Computed values

With DFT (LDA), we obtain for tetragonal Na2Fe2OS2 (I4/mmm, tetragonal) (remark: doubtful: it includes the strain energy of another functional's geometry) a formation energy of -0.9 eV per atom. With r²SCAN+rVV10, we obtain for tetragonal SrRhGe3 (I4mm, tetragonal) a formation energy of -0.6 eV per atom.